Calculated properties

Compound & System & Theory & Remark & Result \\
\hline
Ti-site W at the coherently matched interface of TiSi2(001) (C54 structure) with SiO2(0001) (α-quartz, O termination) & interfacial area of 0.59 nm² per solute, 1:1 surface-cell matching, rotated 0.1°, strains of -2.9% and -3.4% applied to SiO2, a the shortest and c the longest lattice axis & DFT (PBEsol) & the same calculation in r2SCAN missed its lab check; an idealized interface, with no sites tried inside the SiO2; the conductor would break within itself first; the fracture surfaces are metastable; the bare oxygen-rich face may have a lower form & Rice-Wang change in the work of separation per solute atom (negative if embrittling) (solute on the TiSi2 fracture surface) -0.23 eV \\
interstitial N at the coincidence interface of C54 TiSi2(001) with N-terminated TiN(111) & one solute atom per 1.38 nm², matched at 7:19 surface cells, rotated by 4.2°, TiN strained by -3.1% and -3.6%, with a the shortest axis and c the longest & RPBE & the same calculation in r2SCAN missed its lab check; an idealized interface, with no sites tried inside the TiN; may depend strongly on the coverage; the host has moments that may be an artifact; the conductor would break within itself first; the fracture surfaces are metastable & Rice-Wang change in the work of separation per solute atom (negative if embrittling) (solute on the TiN fracture surface) 0.62 eV \\
In substituted for Cu at the (211) twin boundary of θ-phase CuAl2 & solute concentration at the boundary of 1 atom/0.74 nm² & RPBE & not checked against measurements; a lower, rearranged form isn't counted & Rice-Wang change in the work of separation per solute atom (negative if embrittling) (solute at its most stable site on either fracture surface) -1.66 eV \\
H at the coincidence boundary between Cu (111) and Mo (110) & A = 1.11 nm² per solute, coincidence lattice of 10:8 surface meshes, azimuthal rotation 5.3°, Mo strained by 0.3% and -1.7% & RPBE & the same calculation in r2SCAN missed its lab check; an idealized interface, with no sites tried inside the Mo; the conductor would break within itself first & Rice-Wang change in the work of separation per solute atom (negative if embrittling) (solute on the Mo fracture surface) -0.70 eV \\
Co substituting for W at the coincidence interface of tetragonal WSi2(110) with Ti-terminated TiN(111) & solute coverage 1 atom per 0.71 nm², 4:9 coincidence cell, 0.2° rotation, TiN strained 1.2% and 0.4% & DFT (r2SCAN) & this method missed its lab check; an idealized interface, with no sites tried inside the TiN; the conductor would break within itself first & Rice-Wang change in the work of separation per solute atom (negative if embrittling) (solute on the WSi2 fracture surface) -0.63 eV; change in the work of separation per area (solute on the WSi2 fracture surface) -0.14 J/m² \\
platinum at the Σ5 (310)[001] symmetric tilt grain boundary in fcc rhodium & solute concentration at the boundary of 1 atom/0.91 nm² & RPBE & only its sign in r2SCAN was checked against measurements & Rice-Wang change in the work of separation per solute atom (negative if embrittling) (solute left where the cleavage finds it) -0.14 eV \\
Ru segregated at the Σ7 (321)[-111] symmetric tilt grain boundary in fcc Cu & solute concentration at the boundary of 1 atom/0.96 nm² & RPBE & only its sign in r2SCAN was checked against measurements & Rice-Wang change in the work of separation per solute atom (negative if embrittling) (solute at its most stable site on either fracture surface) -0.01 eV \\
Si impurity in the Σ5 (001) twist GB of bcc W & solute concentration at the boundary of 1 atom/1.00 nm² & DFT (r2SCAN) & only its sign was checked against measurements & Rice-Wang change in the work of separation per solute atom (negative if embrittling) (solute at its most stable site on either fracture surface) -1.34 eV; change in the work of separation per area (solute at its most stable site on either fracture surface) -0.21 J/m² \\
interstitial F at the coincidence interface of tetragonal MoSi2(110) with TiN(001) & solute coverage 1 atom per 1.06 nm², 6:12 coincidence cell, 1.7° rotation, TiN strained 2.7% and -3.8% & RPBE & the same calculation in r2SCAN missed its lab check; an idealized interface, with no sites tried inside the TiN & Rice-Wang change in the work of separation per solute atom (negative if embrittling) (solute on the MoSi2 fracture surface) -2.50 eV \\
chlorine substituted on an Mo site at the coincidence interface of tetragonal MoSi2(110) with ruthenium(0001) & A = 1.24 nm² per solute, coincidence lattice of 7:19 surface meshes, azimuthal rotation 4.2°, Ru strained by 1.6% and 1.3% & RPBE & the same calculation in r2SCAN missed its lab check; an idealized interface, with no sites tried inside the Ru; the conductor would break within itself first & Rice-Wang change in the work of separation per solute atom (negative if embrittling) (solute on the MoSi2 fracture surface) -3.57 eV \\
Ag at the Mo(110)/TaN(0001) coincidence interface with N-terminated WC-type TaN & solute coverage 1 atom per 1.05 nm², 15:14 coincidence cell, 0.4° rotation, TaN strained 1.4% and -0.7% & DFT (PBEsol) & the same calculation in r2SCAN missed its lab check; an idealized interface, with no sites tried inside the TaN; the fracture surfaces are metastable & Rice-Wang change in the work of separation per solute atom (negative if embrittling) (solute on the Mo fracture surface) -1.76 eV \\
Co substituting for Al at the coincidence interface of Al-terminated θ-CuAl2(001) with Ti(0001) & A = 1.08 nm² per solute, coincidence lattice of 3:15 surface meshes, azimuthal rotation 15°, Ti strained by 0.1% and -3.6% & DFT (PBEsol) & the same calculation in r2SCAN missed its lab check; an idealized interface, with no sites tried inside the Ti; the partner has distorted; may depend strongly on the coverage; the interface was relaxed in a higher electronic state; the conductor would break within itself first; the fracture surfaces are metastable & Rice-Wang change in the work of separation per solute atom (negative if embrittling) (solute on the Ti fracture surface) 1.10 eV \\
Cu(111)/bcc Ta(110) CSL heterointerface containing Rh & A = 0.78 nm² per solute, coincidence lattice of 14:10 surface meshes, azimuthal rotation 10.2°, Ta strained by 3.1% and -2.7% & DFT (r2SCAN) & this method missed its lab check; an idealized interface, with no sites tried inside the Ta; the conductor would break within itself first & Rice-Wang change in the work of separation per solute atom (negative if embrittling) (solute on the Ta fracture surface) -0.17 eV; change in the work of separation per area (solute on the Ta fracture surface) -0.04 J/m² \\
Zn segregated at the Σ7 (321)[-111] symmetric tilt grain boundary in fcc Ir & solute concentration at the boundary of 1 atom/0.83 nm² & DFT (PBEsol) & only its sign in r2SCAN was checked against measurements & Rice-Wang change in the work of separation per solute atom (negative if embrittling) (solute at its most stable site on either fracture surface) -1.50 eV \\
Sb at the Σ5 symmetric tilt grain boundary with [001] tilt axis and (210) GB plane in bcc Mo & solute concentration at the boundary of 1 atom/0.89 nm² & RPBE & only its sign in r2SCAN was checked against measurements & Rice-Wang change in the work of separation per solute atom (negative if embrittling) (solute left where the cleavage finds it) -1.82 eV \\
Cu substituting for Ti at the Σ5 (310)[001] symmetric tilt boundary in rocksalt TiN & solute concentration at the boundary of 1 atom/0.57 nm² & DFT (PBEsol) & not checked against measurements & Rice-Wang change in the work of separation per solute atom (negative if embrittling) (solute at its most stable site on either fracture surface) -0.41 eV \\
Ti_Co at the Si-terminated CoSi2(111)/Ru(0001) coincidence interface & A = 0.86 nm² per solute, coincidence lattice of 7:13 surface meshes, azimuthal rotation 5.2°, Ru strained by 2% and 2% & DFT (r2SCAN) & this method missed its lab check; an idealized interface, with no sites tried inside the Ru; the conductor would break within itself first & Rice-Wang change in the work of separation per solute atom (negative if embrittling) (solute on the Ru fracture surface) 0.72 eV; change in the work of separation per area (solute on the Ru fracture surface) 0.13 J/m² \\
S substituting for Ni at the coincidence interface of Si-terminated NiSi2(111) with Si-terminated 3C-SiC(111) & one solute atom per 1.13 nm², matched at 9:13 surface cells, rotated by 13.9°, SiC strained by 2.9% and 2.9% & DFT (PBEsol) & the same calculation in r2SCAN missed its lab check; an idealized interface, with no sites tried inside the SiC; the conductor would break within itself first & Rice-Wang change in the work of separation per solute atom (negative if embrittling) (solute on the NiSi2 fracture surface) -1.55 eV \\
Ru at the coincidence interface of Mo(110) with Si-terminated 3C-SiC(111) & one solute atom per 0.84 nm², matched at 6:5 surface cells, rotated by 19.5°, SiC strained by 2.3% and 0.2% & RPBE & the same calculation in r2SCAN missed its lab check; an idealized interface, with no sites tried inside the SiC; includes a transfer of charge that parted faces wouldn't have & Rice-Wang change in the work of separation per solute atom (negative if embrittling) (solute on the SiC fracture surface) 0.04 eV \\
Ru segregant at the coincidence interface between Mo(110) and β-Si3N4(0001) & solute coverage 1 atom per 1.05 nm², 15:2 coincidence cell, 19.5° rotation, Si3N4 strained 3.6% and 1.5% & DFT (PBEsol) & the same calculation in r2SCAN missed its lab check; an idealized interface, with no sites tried inside the Si3N4; the fracture surfaces are metastable; the parted face has a broken bond, near which the guest sits; includes a transfer of charge that parted faces wouldn't have & Rice-Wang change in the work of separation per solute atom (negative if embrittling) (solute on the Si3N4 fracture surface) 1.18 eV \\
Zr at the Ir(111)/TaN(0001) coincidence interface with Ta-terminated WC-type TaN & solute coverage 1 atom per 1.02 nm², 16:13 coincidence cell, 13.9° rotation, TaN strained 2.7% and 2.7% & DFT (r2SCAN) & this method missed its lab check; an idealized interface, with no sites tried inside the TaN; the host has moments that may be an artifact; the conductor would break within itself first & Rice-Wang change in the work of separation per solute atom (negative if embrittling) (solute on the TaN fracture surface) 1.90 eV; change in the work of separation per area (solute on the TaN fracture surface) 0.30 J/m² \\
interstitial H at the metastable form of the coincidence interface of C54 TiSi2(001) with N-terminated wurtzite AlN(000-1) & interfacial area of 0.79 nm² per solute, 4:9 surface-cell matching, rotated 0.1°, strains of 2.5% and 1.9% applied to AlN, a the shortest and c the longest lattice axis & DFT (r2SCAN) & this method missed its lab check; an idealized interface, with no sites tried inside the AlN; the clean interface may be only metastable; the conductor would break within itself first; the fracture surfaces are metastable & Rice-Wang change in the work of separation per solute atom (negative if embrittling) (solute on the TiSi2 fracture surface) -0.23 eV; change in the work of separation per area (solute on the TiSi2 fracture surface) -0.05 J/m² \\
Ta segregant at the O-terminated Cu(111)/SiO2(0001) coincidence interface (SiO2 as α-quartz) & solute coverage 1 atom per 0.66 nm², 4:1 coincidence cell, 0° rotation, SiO2 strained 2.8% and 2.8% & RPBE & the same calculation in r2SCAN missed its lab check; an idealized interface, with no sites tried inside the SiO2; may depend strongly on the coverage; the conductor would break within itself first; the bare oxygen-rich face may have a lower form & Rice-Wang change in the work of separation per solute atom (negative if embrittling) (solute on the Cu fracture surface) 1.84 eV \\
W on Al sites at the coincidence-matched bcc Ta(110)/NiAl(110) interface & A = 0.70 nm² per solute, coincidence lattice of 2:3 surface meshes, azimuthal rotation 0°, Ta strained by 0.1% and 0.1% & DFT (PBEsol) & the same calculation in r2SCAN missed its lab check; an idealized interface, with no sites tried inside the Ta; the conductor would break within itself first & Rice-Wang change in the work of separation per solute atom (negative if embrittling) (solute on the Ta fracture surface) 2.84 eV \\